DFT results

compound; symmetry; system; functional; remark; result
YFeCuNi3; P-6m2; -; MACE-MPA-0 (machine-learned potential); -; "elastic stiffness constant C44 61.01 GPa; highest Gamma-point phonon wavenumber of the calculated cell 272.2 cm-1; Poisson's ratio (Hill) 0.304; aggregate compressional wave velocity V_P 5.552 km/s; aggregate shear-wave velocity V_S 2.946 km/s; Debye temperature derived from elastic moduli 404.3 K"
NbSiC2; P63mc; -; PET-OMAD-S (machine-learned potential); -; elastic stiffness constant C44 43.19 GPa
HfCrN2; P-3m1; -; PET-OMat-S (machine-learned potential); -; "elastic stiffness constant C44 116.7 GPa; highest Gamma-point phonon wavenumber of the calculated cell 515.9 cm-1; Poisson's ratio (Hill) 0.267; aggregate compressional wave velocity V_P 6.205 km/s; aggregate shear-wave velocity V_S 3.497 km/s; Debye temperature derived from elastic moduli 525.9 K"
WMoSe4; P-6m2; -; rVV10; -; "elastic stiffness constant C44 14.10 GPa; Poisson's ratio (Hill) 0.236"
Cd4TeSSe2; P3m1; m/n superlattice, m = 1, n = 1; PBE+D3(BJ); -; "elastic stiffness constant C44 8.06 GPa; Poisson's ratio (Hill) 0.395; aggregate compressional wave velocity V_P 3.382 km/s; aggregate shear-wave velocity V_S 1.408 km/s; Debye temperature derived from elastic moduli 153.4 K"
LiTaNCl; P-6m2; -; PET-MAD-S 1.6 (machine-learned potential); -; "elastic stiffness constant C44 10.68 GPa; highest Gamma-point phonon wavenumber of the calculated cell 627.4 cm-1"
ThNCl; P4/nmm; -; PBEsol; -; "elastic stiffness constant C44 32.00 GPa; Poisson's ratio (Hill) 0.287; aggregate compressional wave velocity V_P 4.342 km/s; aggregate shear-wave velocity V_S 2.374 km/s; Debye temperature derived from elastic moduli 296.4 K"
CoPtGeSi; P4mm; -; PET-OMat-S (machine-learned potential); -; "elastic stiffness constant C44 78.54 GPa; highest Gamma-point phonon wavenumber of the calculated cell 294.9 cm-1; Poisson's ratio (Hill) 0.349"
Zn4S2TeSe; P-4m2; m/n superlattice, m = 1, n = 1; Stillinger-Weber (force field); -; elastic stiffness constant C44 40.72 GPa
anatase HfO2; I41/amd; -; PBEsol; -; elastic stiffness constant C44 25.03 GPa
In4P2SbAs; P-4m2; 1 + 1 superlattice; PBE; doubtful; "elastic stiffness constant C44 31.42 GPa; Poisson's ratio (Hill) 0.305; estimated Vickers hardness (empirical correlation) 3.339 GPa; aggregate compressional wave velocity V_P 3.957 km/s; aggregate shear-wave velocity V_S 2.096 km/s; Debye temperature derived from elastic moduli 225.5 K"
NiCuAl; I4mm; -; MACE-MPA-0 (machine-learned potential); -; "elastic stiffness constant C44 101.8 GPa; highest Gamma-point phonon wavenumber of the calculated cell 290.9 cm-1; Poisson's ratio (Hill) 0.381"